PBEsol on HSE06 geometries predicts that a vacancy–Y defect pair (V_O–Y_Zr) in m-ZrO2 (charge 0, spin 1/2, on the O site with 3 Zr at a mean 2.09 Å, about C1 symmetry, nucleus: O with 4 Zr at 2.09 to 2.27 Å, 4.99 Å from the atom with the most spin) has a Fermi contact hyperfine coupling a_iso of ¹⁷O of -6.13 MHz, a uniaxial hyperfine constant b of the oxygen-17 nucleus (A∥ = a + 2b) of -1.43 MHz, a quadrupolar coupling constant χ of oxygen-17 of -0.72 MHz and an integrated spin magnetization in the atom's Voronoi volume of 0.011 electrons. DFT (LDA) predicts that polar Pca2₁ Hf0.5Zr0.5O2 containing Be on 3.12% of cation sites together with compensating O-site vacancies on 1.56% of O sites (εxx = εyy = 0% referred to the polar phase's (111) plane, this phase's own lowest-energy orientation, one SQS realization, Zr16Hf15BeO63) (remark: not checked against measurements) has a relative energy with respect to the ferroelectric Pca2_1 film of 0.0 meV per formula unit. B3LYP-D4/C-PCM predicts that TS3 for In–As cleavage by HF in the InAs cluster model In(OH)2(H2O)-AsH2 in aqueous solution (6 further explicit waters, etchant at 1 mol/L, a path on which the metal first binds the new group; at this point: In-As breaks) has a d(In–As) for the bond to the leaving group of 3.696 Å and an imaginary frequency magnitude of 92 cm^-1. DFT (r2SCAN) gives the substitutional Al-Ti pair (both on Ru sites) in Ru (No. 194) (separated by 2.79 Å, their lattice sites by 2.71 Å, 4 host atoms adjacent to both, 96-site supercell) a shortest titanium-ruthenium distance of 2.64 Å and a Ti off-site displacement of 0.03 Å. LAK on r²SCAN geometries predicts that a Ga atom (bonded to 4 O; 3.49 Å from the defect) at interstitial H (charge -1; as a hydroxyl; nearest metals Ga at 2.5 Å, Ga at 2.6 Å, In at 2.6 Å, Ga at 2.8 Å and In at 2.8 Å) in amorphous In-Ga oxide (In:Ga = 1:2) (remark: such values missed their lab check; a learned potential made the glass; metals trap two of the electrons, and in HSE06 such forms are almost never as stable as charge +1; includes a lasting rearrangement of the glass) has a NQCC C_Q for Ga-71 of 24.4 MHz. harmonic transition-state theory on RPBE//rev-vdW-DF2 gives WOF4* → WOF3* + F* on the Si-terminated tetragonal WSi2(112) surface with 3.2 N(CH3)2/nm² preadsorbed (periodic surface cell of 1.24 square nanometres) (remark: any barrier to entering the layer is left out; DFT didn't follow the whole path; may be too fast, as any rise to the separated fragments isn't counted) a log10 of the reactive uptake coefficient at 300 °C, excluding site blocking by the layer of -13.2. PBEsol ΔSCF on r²SCAN+rVV10 geometries predicts that a Ta atom (in Cl4Ta; bonded to 4 Cl, and to N of the surface) of the adsorbed product of the step TaCl5 → TaCl4* + Cl* on bare (100) face of TiN (areal coverage of 0.86 per square nanometer) (remark: its lab check passed, but had no case like this; its calibration, in a metal, may not carry over; the product may have lower forms; less sure for a transition metal in a compound) has a binding energy of the Ta 4f7/2 photoemission line (zero at the Fermi level, calibrated using one measured line) of 23.74 eV. DFT (r2SCAN) gives a Li–Ga defect pair (Li_i–Ga_Si) in α-quartz SiO2 (charge 0, atom: Li with 4 O at 1.91 to 2.00 Å and 1 Si at 2.61 Å, part of the defect) a QTAIM atomic charge of Li in the ground state of 0.86 e. DFT (r2SCAN) predicts that cleavage fracture on a (111) plane decorated with Ag_Rh substitutional defects in Rh (No. 225) (Ag coverage 4.0 atoms nm⁻² or 1 per 4 primitive 1×1 cells, no net cell charge, cleavage through a 2.19 Å interlayer gap, Ag on the relaxed free surface after separation) (remark: r2SCAN probably overstates the clean faces' magnetism) has a Bader charge on Ag of 0.07 e, a shortest silver-rhodium distance of 2.717 Å and a vertical position of Ag with respect to the outermost host atom (positive outward) of 0.40 Å. DFT (r2SCAN) gives a Ga atom (neighbours O at 1.85, 1.87 and 1.88 Å; H at 1.64 Å; nearest metal Zn at 2.96 Å; 1.64 Å from the defect) at an O vacancy holding one H (charge +1; as H on metal; the missing O was bonded to 1 Ga and 3 Zn; nearest metals Ga at 1.8 Å, Zn at 2.0 Å, Zn at 2.3 Å, Zn at 3.1 Å and Ga at 3.4 Å) in amorphous Ga-Zn-O with Ga:Zn = 1:2 (remark: not checked against measurements; a learned potential made the glass; includes a lasting rearrangement of the glass; without the cell's charged background, about 0.2 eV higher per unit of positive charge; with the core hole its sign may differ) an initial-state Ga 1s binding energy relative to the average for gallium in the defect-free film of 0.81 eV and an initial-state Ga 1s core-level shift (CLS) from the same atom's binding energy in the pristine structure of 0.47 eV. r²SCAN+rVV10 gives a surface N atom (bonded to 3 Ga, and to S of the adsorbate; 0.1 Å above the adsorbate-free surface's top heavy atom) beside reacted SF6 (split into F3S (on N), F (on N) and 2 × F (on Ga)) on bare (10-10) face of GaN (areal coverage of 1.01 per square nanometer) (remark: other products may be lower) a shortest N–Ga bond of 1.95 Å, a d_max(N–Ga) of 2.00 Å and an interatomic distance of the N-S bond (substrate to adsorbate) of 1.84 Å. r²SCAN+rVV10 predicts that a surface Si atom (bonded to 2 Si, and to O and Cl of the adsorbate; 0.6 Å above the adsorbate-free surface's top heavy atom) beside reacted SOCl2 (split into ClOS (on Si) and Cl (on Si)) on H-terminated Si(111) (one H per top-layer Si atom) (areal coverage of 0.87 per square nanometer) (remark: other products may be lower) has a silicon–silicon bond length of 2.37 Å, an interatomic distance of the Si-O bond (substrate to adsorbate) of 1.69 Å and an interatomic distance of the Si-Cl bond (substrate to adsorbate) of 2.10 Å. G0W0@ωB97X-D3(BJ)//ωB97X-D3(BJ) predicts that gaseous TaO2H (name: hydridodioxotantalum) (remark: not checked against measurements) has an ionisation energy of occupied level 1, counted from the highest, degenerate levels grouped of 10.7 eV, an ionisation energy of occupied level 2, counted from the highest, degenerate levels grouped of 11.7 eV, an ionisation energy of occupied level 3, counted from the highest, degenerate levels grouped of 11.9 eV, an ionisation energy of occupied level 4, counted from the highest, degenerate levels grouped of 12.3 eV, an ionisation energy of occupied level 5, counted from the highest, degenerate levels grouped of 12.4 eV and an ionisation energy of occupied level 6, counted from the highest, degenerate levels grouped of 12.8 eV. DFT (LDA) gives sphalerite-type Al0.67Sc0.33N with Mg and Si occupying 4.17% and 4.17% of the cation sublattice, respectively (zero pressure, one Al28Sc16Si2Mg2N48 SQS) (remark: not checked against measurements) an E − Ewz of 96.0 meV per formula unit. DFT (r2SCAN) gives an O atom (bonded to 2 Ga and 1 Zn; 3.75 Å from the defect) at interstitial H (charge -1; as a hydroxyl; nearest metals Ga at 2.5 Å, Zn at 2.5 Å, Zn at 2.5 Å, Zn at 2.6 Å and Ga at 2.7 Å) in amorphous Ga-Zn-O with Ga:Zn = 2:1 (remark: such values missed their lab check; a learned potential made the glass; metals trap two of the electrons; includes a lasting rearrangement of the glass) a C_Q (e²qQ/h) of ¹⁷O of 4.31 MHz and an EFG asymmetry parameter η of 0.38. ωB97M-V//ωB97X-D3(BJ) gives the gas-phase dissociative ionization e⁻ + BCpMe2 → BMe2 + Cp⁺ + 2 e⁻ (remark: not checked against measurements) an Eth (thermochemical, 0 K) of 12.00 eV. DFT (r2SCAN) predicts that Ru interstitial in a-SrTiO3 (q = +4, EF = Eg/2 above the VBM, average of the lowest-energy sites of all cells) (remark: not checked against measurements; a learned potential made the glass) has an insertion energy relative to bulk Ru of 2.68 eV and a solution energy relative to an isolated Ru atom of -3.59 eV. HSE06 ΔSCF on r²SCAN geometries gives a Ti–Sc defect pair (Ti_Hf–Sc_Hf) in m-HfO2 (charge -1, atom: Ti with 7 O at 1.83 to 2.34 Å, part of the defect) (remark: such values missed their lab check, which had only other elements) a ΔEB(Ti 2p) relative to Ti_Hf (q = 0) of -0.32 eV. rev-vdW-DF2 predicts that Si3H8 on Ru/Si-terminated CsCl-type RuSi(110) precovered with 14.4 Si atoms per square nanometre (periodic surface cell of 0.97 square nanometres) has an intra-adsorbate Si–H bond length of 1.50 Å and an adsorbate Si–Si bond length of 2.35 Å. ωB97M-V/SMD//B3LYP-D4 predicts that the aqueous cleavage of the Si-O bond of SiF3-OPO(OH)2 (a cluster model of phosphosilicate glass) by HF together with H3O⁺ (microsolvated by 3 additional H2O, c(preassociated etchant) = 1 mol/L, associative path) (remark: this method missed its lab check) has a Gibbs free energy of the first intermediate (adduct) relative to the separated reactants at 25 °C of -32.1 kJ mol⁻¹. DFT (r2SCAN) gives a Zn atom (bonded to 4 O; 3.35 Å from the defect) at interstitial H (charge -1; as H on metal; nearest metals Zn at 1.6 Å, Zn at 1.9 Å, Zn at 2.1 Å, Zn at 3.0 Å and Zn at 3.1 Å) in amorphous In-Zn-O with In:Zn = 1:5 (remark: not checked against measurements; a learned potential made the glass; usually not the lowest form at this charge; without the cell's charged background, about 0.2 eV higher per unit of positive charge; with the core hole its sign may differ) an initial-state Zn 1s binding energy relative to the average for zinc in the defect-free film of -0.11 eV and an initial-state Zn 1s core-level shift (CLS) from the same atom's binding energy in the pristine structure of -0.27 eV. r²SCAN+rVV10 on r²SCAN geometries predicts that one impact of a neutral 35 eV Ar atom on Cl-terminated Si0.5Ge0.5(100)-(2×1) (one Cl per dimer atom) (θin = 0°, aimed 0.1 Å from the topmost atom, here Cl, along a line 0.10 Å from Cl 2.0 Å above the top and 0.75 Å from Ge in the top level, surface at 0 K) (remark: not checked against measurements; a longer run might end differently; one trajectory, not a mean) has a net impact-induced energy change after slab relaxation, counting departed species at rest and taking the unimpacted slab plus free projectile as zero of 5.18 eV. PBEsol ΔSCF on HSE06 geometries predicts that a Hf atom (bonded to 8 O at 1.99 to 2.49 Å; 2.0 Å from the defect's centre; 5.3 Å into the amorphous HfO2 from the interface) at an O vacancy (charge +2; 3.7 Å into the amorphous HfO2 from the interface) in a stack of amorphous InGaZnO4 with an amorphous HfO2 overlayer (remark: atoms' shifts narrowly missed their lab check; one small model of the interface; includes a wider rearrangement of the stack; the frozen core made Hf's shifts 21% too large in test molecules) has an EB − ⟨EB⟩ for Hf 4f (average taken inside the amorphous HfO2 without the defect) of 0.40 eV, a ΔE_init(Hf 4f) relative to the mean binding energy inside defect-free a-HfO2 of 0.45 eV and a Hf 4f final-state shift, referenced to the mean peak position in the interior of the pristine amorphous HfO2 of -0.05 eV. r²SCAN-D4//ωB97X-D3(BJ) gives the gas-phase dissociative ionization e⁻ + Mg(EtCp)F → Mg(EtCp) + F⁺ + 2 e⁻ (remark: not checked against measurements) an Eth (thermochemical, 0 K) of 23.51 eV.